DFT results

LaZn(110)/SiSe$_{2}$(110), coincidence cell 2 was studied in r2SCAN+rVV10 (remark: this method failed a lab check: work of separation), where its work of interfacial separation equals 1.22 J m-2.
Within r2SCAN+rVV10 with HSE06 band edges, a Lu$_{2}$O$_{3}$(110)/Y$_{2}$O$_{3}$(110) junction is found to have a valence band offset of the film with respect to the substrate of 0.204 eV and a conduction band offset of the film with respect to the substrate of 0.241 eV.